First-principles data

| crystal | case | method | remark | log10 of the rate of passage through the TS in s⁻¹ per free site from the gas-phase reactant at 1 Torr and 25 °C | log10 of the rate of passage through the TS in s⁻¹ per free site from the gas-phase reactant at 1 Torr and 250 °C | log10 of the rate of passage through the TS in s⁻¹ per free site from the gas-phase reactant at 1 Torr and 600 °C | log10(k/s⁻¹) for barrier crossing from the adsorbed state at 25 °C | log10(k/s⁻¹) for barrier crossing from the adsorbed state at 250 °C |
|---|---|---|---|---|---|---|---|---|
| (110)-oriented silicon in which every top surface atom carries one H atom | etch step (*Si)(*SiH)2SiH + HCl(g) → (*Si)(*SiH)2SiCl + H2(g) (HCl replacing H), 1.25 nm² cell | transition-state theory on HSE06-D3(BJ)//r²SCAN+rVV10 | r2SCAN+rVV10 missed its lab check on barriers | -18.2 | -8.9 | -3.8 | -11.8 | -1.6 |